Calculated properties

- FeMn (space group C2/m): DFT (r2SCAN) mean Mn Bader volume 12.7 Å3, mean Fe Bader volume 13.5 Å3